First-principles data

## dissociation of adsorbed Al(N(CH3)2) into Al* and N(CH3)2* on Mo(321)
optB88-vdW//rev-vdW-DF2 results
remark: the same calculation in rev-vdW-DF2 missed its lab check
activation energy (Ea) relative to the adsorbed reactant state: 0.51 eV

## surface dissociation step N(CH3)2* + * → CH3NCH2* + H* on Ni/Si-terminated NiSi(111)
optB88-vdW//rev-vdW-DF2 results
remark: the same calculation in rev-vdW-DF2 missed its lab check
activation energy (Ea) relative to the adsorbed reactant state: 0.95 eV

## chlorine loss from adsorbed SiCl3OCH(CH3)2 (SiCl3OCH(CH3)2* → SiCl2OCH(CH3)2* + Cl*) on the Si/Ti-terminated C54-TiSi2(131) slab with bulk axes a < b < c
optB88-vdW//rev-vdW-DF2 results
remark: the same calculation in rev-vdW-DF2 missed its lab check
activation energy (Ea) relative to the adsorbed reactant state: 0.13 eV
ETS relative to the gas-phase reactant: -1.21 eV

## the reaction HI* → H* + I* on Ru/Si-terminated CsCl-type RuSi(110)
RPBE//rev-vdW-DF2 results
remark: the saddle is mainly another motion than the bond's breaking
activation energy (Ea) relative to the adsorbed reactant state: 0.06 eV
ETS relative to the gas-phase reactant: 0.04 eV

## dissociation of adsorbed Mo(OH) into adsorbed Mo and adsorbed OH on the Si-terminated Mo3Si(110) surface
optB88-vdW//rev-vdW-DF2 results
remark: the same calculation in rev-vdW-DF2 missed its lab check
activation energy (Ea) relative to the adsorbed reactant state: 0.70 eV

## reaction cyclo[CH(SiH2)CHCHCHCH]* → (Cp)* + SiH2* on Si-terminated NiSi2(111)
optB88-vdW//rev-vdW-DF2 results
remark: the same calculation in rev-vdW-DF2 missed its lab check
activation energy (Ea) relative to the adsorbed reactant state: 1.25 eV

## Al(N(CH3)2)Cl* → AlCl* + N(CH3)2* on the Al-terminated Al3Ta(110) surface
rev-vdW-DF2 results
remark: this method missed its lab check
activation energy (Ea) relative to the adsorbed reactant state: 1.13 eV

## reaction Zn(iPr-amd)(C2H5)* → Zn(C2H5)* + iPr-amd* on Cu(111), iPr-amd: N,N'-diisopropylacetamidinate
r²SCAN+rVV10//rev-vdW-DF2 results
remark: the same calculation in rev-vdW-DF2 missed its lab check
activation energy (Ea) relative to the adsorbed reactant state: 0.01 eV
ETS relative to the gas-phase reactant: -2.03 eV

## dissociation step *CHCC → *CH + *C2 on the (110) facet of CoSi2 terminated by both Co and Si
r²SCAN+rVV10//rev-vdW-DF2 results
remark: the same calculation in rev-vdW-DF2 missed its lab check
activation energy (Ea) relative to the adsorbed reactant state: 1.75 eV

## elementary step Mo(NH2)F4* → MoF4* + NH2* on the Mo/N termination of β-Mo2N(001)
r²SCAN+rVV10//rev-vdW-DF2 results
remark: the same calculation in rev-vdW-DF2 missed its lab check; may include the slab's own magnetism; the program warned about an electronic state
activation energy (Ea) relative to the adsorbed reactant state: 1.06 eV

## splitting of Ir(CH2CHCH2)2* into co-products Ir(CH2CHCH2)* and CH2CHCH2* on the (211) face of iridium
rev-vdW-DF2 results
remark: this method missed its lab check
activation energy (Ea) relative to the adsorbed reactant state: 0.25 eV

## Rh(211): cyclo[CH2CH2CHCHCH2CHCHCH]* → cyclo[CCH2CH2CHCHCH2CHCH]* + H*
r²SCAN+rVV10//rev-vdW-DF2 results
remark: the same calculation in rev-vdW-DF2 missed its lab check; the slab's lower magnetic state isn't used
activation energy (Ea) relative to the adsorbed reactant state: 0.34 eV

## reaction Al(CH3)(Cp)* → Al(Cp)* + CH3* on Al-terminated θ-CuAl2(001)
optB88-vdW//rev-vdW-DF2 results
remark: the same calculation in rev-vdW-DF2 missed its lab check; a bond is so stretched that an adsorbate may be little more than its pieces; the barrier may be far too high, as the path may not begin at the reactant's lowest pose; the path may not begin at the reactant's pose
activation energy (Ea) relative to the adsorbed reactant state: 0.56 eV

## reaction Sc(CH3CH(CH2)CH3)I2* → Sc(CH3C(CH2)CH3)I2* + H* on Al/Sc-terminated Al3Sc(111)
RPBE//rev-vdW-DF2 results
remark: the barrier may be too low, as DFT didn't follow the whole path
activation energy (Ea) relative to the adsorbed reactant state: 0.75 eV

## Ta(NH3)I3(ads) → TaI3(ads) + NH3(ads) on ε-TaN(10-11) (N termination)
optB88-vdW//rev-vdW-DF2 results
remark: the same calculation in rev-vdW-DF2 missed its lab check; only an estimate, as no saddle converged
activation energy (Ea) relative to the adsorbed reactant state: 0.72 eV

## Cl-transfer step from adsorbed BHCl to the W(110) surface, BHCl* → BH* + Cl*
RPBE//rev-vdW-DF2 results
activation energy (Ea) relative to the adsorbed reactant state: 0.57 eV